Simulation summary

crystal	symmetry	functional	result
orthorhombic Lu$_{2}$YS$_{4}$	#65	r2SCAN	least plasma energy over polarisations 3.49 eV; share of sunlight that a flat surface absorbs 61 %; plasmonic quality −ε1/ε2 at 633 nm 0.00; reflectance at 633 nm 7 %; transmittance of daylight through a film 10 nm thick 90 %; contrast of the reflectance between polarisations at 633 nm 9 points
orthorhombic TiOBr	#59	HSE06+D3	net moment 0.00 μB per atom
Rb2PdH3	Immm	r²SCAN+rVV10	net moment 0.00 μB per atom
brannerite-type MgV$_{2}$O$_{6}$	#12	r²SCAN+rVV10	static permittivity 16.7